[MACE-MPA-0 (machine-learned potential)] Pb₃Zr₂SnO₉ in #6: lowest optical phonon at the zone centre (negative if imaginary) = -61.55 cm⁻¹
[PBE+D3(BJ)] MgCd₂PAs in #156, +3.6% [112̄0] uniaxial strain: lowest optical phonon at the zone centre (negative if imaginary) = 77.43 cm⁻¹
[PET-OMat-S+D3(BJ) (machine-learned potential)] InGaSeTe in P-6m2, -0.5% biaxial strain in the (0001) plane: lowest optical phonon at the zone centre (negative if imaginary) = 17.37 cm⁻¹
[GGA-PBE] Mo₂Al₃ in #139: lowest optical phonon at the zone centre (negative if imaginary) = 135.4 cm⁻¹
[SevenNet-0 (machine-learned potential)] Sr3ZrSn2O9 in P-3m1: lowest optical phonon at the zone centre (negative if imaginary) = -130.7 cm⁻¹
[PET-MAD-S 1.6 (machine-learned potential)] ordered MgS₀.₆Se₀.₄ in #160: lowest optical phonon at the zone centre (negative if imaginary) = 40.27 cm⁻¹
[r²SCAN] GaAgO₂ in #194, in the unit cell of ScAgO₂: lowest optical phonon at the zone centre (negative if imaginary) = 42.51 cm⁻¹, mean electronic relative permittivity = 5.471, long-wavelength refractive index (mean over directions) = 2.339
[GGA-PBEsol] NbMoN₂ in #164: lowest optical phonon at the zone centre (negative if imaginary) = 198.1 cm⁻¹
[GGA-PBE] AgCuNiIn in #216: lowest optical phonon at the zone centre (negative if imaginary) = 114.2 cm⁻¹
[DFT-LDA] YRh₃C in #221, -1.5% [111] uniaxial strain: lowest optical phonon at the zone centre (negative if imaginary) = 84.34 cm⁻¹
[PBE+D3(BJ)] ZrGeTe in P4/nmm: lowest optical phonon at the zone centre (negative if imaginary) = 96.35 cm⁻¹
[GGA-PBEsol] alpha-B₆O, -1.6% [11̄00] uniaxial strain: lowest optical phonon at the zone centre (negative if imaginary) = 370.7 cm⁻¹, mean electronic relative permittivity = 5.830, long-wavelength refractive index (mean over directions) = 2.414
[MACE-MPA-0 (machine-learned potential)] TaNbCN in #174: lowest optical phonon at the zone centre (negative if imaginary) = 36.20 cm⁻¹
[CHGNet 0.3.0 (machine-learned potential)] NbSnS4, sheet: lowest optical phonon at the zone centre (negative if imaginary) = 43.52 cm⁻¹
[r²SCAN] L12 PdCu₃: lowest optical phonon at the zone centre (negative if imaginary) = 150.1 cm⁻¹
[GGA-PBEsol] Mg2ZnO3 in I4/mmm, -0.75% biaxial strain in the (001) plane: lowest optical phonon at the zone centre (negative if imaginary) = 162.3 cm⁻¹, mean electronic relative permittivity = 3.825, long-wavelength refractive index (mean over directions) = 1.956, birefringence (extraordinary less ordinary index) = -0.021
[SevenNet-l3i5 (machine-learned potential)] HfRh₃ in #221, (001)-plane biaxial strain: -3.6%, cell clamped out of plane: lowest optical phonon at the zone centre (negative if imaginary) = 114.8 cm⁻¹
[MACE-MPA-0 (machine-learned potential)] InAlS3 in R-3c: lowest optical phonon at the zone centre (negative if imaginary) = -79.85 cm⁻¹
[MACE-MPA-0 (machine-learned potential)] La₂MgSnO₆ in #123: lowest optical phonon at the zone centre (negative if imaginary) = -103.3 cm⁻¹
[PET-OMAD-S (machine-learned potential)] Ga in Cmce, -1.5% biaxial strain in the (001) plane: lowest optical phonon at the zone centre (negative if imaginary) = 81.93 cm⁻¹
[GGA-PBE] GeBiSbS4 in I-4m2: lowest optical phonon at the zone centre (negative if imaginary) = -160.7 cm⁻¹
[DFT-LDA] GeBiSb3Te7 in P3m1: lowest optical phonon at the zone centre (negative if imaginary) = 19.96 cm⁻¹
[GGA-PBEsol] Ag2TaNbO6 in Fm-3m: lowest optical phonon at the zone centre (negative if imaginary) = -155.1 cm⁻¹
[GGA-PBEsol] BaTiO₃ in #38: lowest optical phonon at the zone centre (negative if imaginary) = -77.75 cm⁻¹, mean electronic relative permittivity = 6.025, long-wavelength refractive index (mean over directions) = 2.455 [lab value: refractive index = 2.395 (orthorhombic, at 589 nm, least principal value); BaTiO3 (P4mm): electronic permittivity = 5.8 (from n squared)]